## SiH3Cl adsorbed on Ru/Si-terminated CsCl-type RuSi(110) precovered with 14.4 Si per nm², 0.97 nm² cell
optB88-vdW//rev-vdW-DF2 results
remark: the same calculation in rev-vdW-DF2 missed its lab check on clean surfaces
adsorbate binding energy (negative = attractive): -0.39 eV

## MoOCl4 adsorbed on Si-terminated Mo3Si(110) precovered with 5.2 I per nm², 1.35 nm² cell
r²SCAN+rVV10//rev-vdW-DF2 results
remark: the same calculation in rev-vdW-DF2 missed its lab check on clean surfaces
adsorbate binding energy (negative = attractive): -2.68 eV